Task: estimate the HSE result for F on O's site next to N on O's site in HfO2 [Pca21] (charge +1, spin 1/2, on the O site with 3 Hf at a mean 2.10 Å and the O site with 3 Hf at a mean 2.10 Å, about C1 symmetry, nucleus: O with 3 Hf at 2.03 to 2.17 Å, 2.63 Å from the atom with the most spin) (remark: the electron may be partly the host's own).
Answer: p-projected spin magnetization within the atom's PAW sphere 0.039 electrons

Q: What does HSE give for a chlorine–calcium defect pair (Cl_O–Ca_Al) in corundum (Al₂O₃) (charge +1, spin 1/2, about C1 symmetry, nucleus: O with 3 Al at 1.85 to 1.94 Å, 1 Ca at 2.09 Å and 1 O at 2.09 Å, 2.09 Å from the atom with the most spin)?
A: The p-projected spin magnetization within the atom's PAW sphere is 0.346 electrons.

Q: What does HSE give for a vacancy–lanthanum defect pair (V_O–La_Zr) in monoclinic ZrO₂ [P2₁/c] (charge +2, spin 1/2, on the O site with 3 Zr at a mean 2.09 Å, about C1 symmetry, nucleus: O with 3 Zr at 2.04 to 2.16 Å, 2.77 Å from the atom with the most spin)?
A: The p-projected spin magnetization within the atom's PAW sphere is 0.034 electrons.